Calculated properties

GGA-PBEsol gives K$_{4}$Na$_{3}$LiS$_{2}$Se$_{2}$ in Fmm2 an aggregate shear-wave velocity V$_{S}$ of 2.335 km s⁻¹ and a θ$_{D}$ from the mean sound velocity of 261.7 K.